[ωB97M-V/SMD//B3LYP-D4] cleavage of the Si–O bond by aqueous F⁻ in the Si(OSiH₃)F₂-OSiH₃ cluster model of SiO₂, 3 extra explicit H2O, [etchant] = 1 M, associative pathway (remark: this method missed its lab check): free energy of the Si–O bond-breaking transition state TS4 relative to the isolated reactants at 25 °C = 30.5 kJ mol⁻¹, relative Gibbs energy of the post-reaction complex (25 °C, separated reactants as zero) = 0.7 kJ mol⁻¹
[r2SCAN-D4/SMD//B3LYP-D4] reaction of HF with Si(NH₂)₃–NHSi(CH₃)₃ (model compound for SiCN) that cleaves the Si–N linkage in aqueous solution, 3 extra explicit H2O, [etchant] = 1 M, associative pathway (remark: this method missed its lab check): free energy of the Si–N bond-breaking transition state TS4 relative to the isolated reactants at 25 °C = -18.4 kJ mol⁻¹, relative Gibbs energy of the post-reaction complex (25 °C, separated reactants as zero) = -83.1 kJ mol⁻¹
[LC-ωPBE-D3(BJ)/SMD//B3LYP-D4] Si–N acid hydrolysis with H₃O⁺(aq) at Si(NH₂)₂-NH in cyclo-Si(NH₂)₂NH(SiH₂NH)₂ (Si3N4 cluster model), 3 extra explicit H2O, [etchant] = 1 M, associative pathway (remark: this method missed its lab check; in ωB97M-V/SMD it lies below a neighboring minimum, so is no barrier from that side): free energy of the H-transfer transition state TS4 relative to the isolated reactants at 25 °C = -1.4 kJ mol⁻¹, ΔG (separated reactants → TS5, H transfer, T = 25 °C) = -3.3 kJ mol⁻¹
[ωB97M-V/SMD//B3LYP-D4] reaction in water in which HO₂⁻ retains its O–O bond while cleaving the Si–O bond of a SiF₃-OSi(OH)₃ cluster used to model SiO₂, 3 extra explicit H2O, [etchant] = 1 M, associative pathway (remark: this method missed its lab check): fourth transition-state free energy with respect to infinitely separated reactants (2 hydrogen transfers, 25 °C) = -21.7 kJ mol⁻¹, ΔG for forming the fourth intermediate, an adduct, from the isolated reactants at 25 °C = -23.5 kJ mol⁻¹, free energy of intermediate 5 (adduct) at 25 °C with respect to the separated reactants = -34.7 kJ mol⁻¹, free-energy change at 25 °C on going from the separated reactants to the sixth transition state (cleavage of the Si-O bond) = -28.3 kJ mol⁻¹, relative Gibbs energy of the post-reaction complex (25 °C, separated reactants as zero) = -58.9 kJ mol⁻¹